## CsCl-type CsBr
DFT (PBEsol) results
atomic volume: 38.0 A^3/atom

## orthorhombic FeCoB2 (100) (Pmn2_1), film thickness 4.5 Å
DFT (PBEsol) results
electron work function: 5.20 eV

## orthorhombic In4P2AsSb (Amm2), neutral point defect In(Sb), simulation box of 32 atoms
DFT (PBE) results
remark: doubtful
M_tot per cell: 0.296 Bohr magnetons
maximum atom-resolved spin moment: 0.024 Bohr magnetons

## PtSe2, neutral point defect V(Se) in a sheet, 36-atom simulation cell, Pt-rich chemical potentials
PET-OMat-S (machine-learned potential) results
energy of formation: 1.22 eV

## CoCu2, (001) thin film, roughly 11 angstroms thick
BLYP results
electron work function: 4.34 eV

## orthorhombic NbVO5 (100) (Pmn2_1), film thickness 3.7 Å
DFT (PBE) results
electron affinity χ: 4.67 eV

## tetragonal Au6InSn (P4/mmm)
PET-MAD-S 1.6 (machine-learned potential) results
atomic volume: 18.9 A^3/atom

## orthorhombic ordered Hf0.5Ti0.5Si2 (F222)
DFT (PBE) results
D(E) averaged from about 0.4 eV below to about 0.4 eV above EF: 0.331 states/eV per atom

## alpha-PbO2-type GeO2 (010) (Pbcn), film thickness 5.4 Å
DFT (PBEsol) results
remark: doubtful: it includes the strain energy of another functional's geometry
surface energy σ: 1.53 J/m2

## trigonal ordered Hf0.75Zr0.25S2 (P-3m1), neutral point defect V(S) (site 2 of 4), simulation box of 36 atoms
DFT (PBE) results
remark: doubtful
M_tot per cell: 0.000 Bohr magnetons

## rhombohedral RuIr (R-3m)
DFT (PBE) results
a: 2.715 Å
c: 26.62 Å
theoretical density: 17.20 g/cm^3
avg. NN distance rNN: 2.690 Å
shortest interatomic distance: 2.671 Å

## trigonal Ag8O3F (P-3m1)
SevenNet-l3i5 (machine-learned potential) results
θD from the mean sound velocity: 240.8 K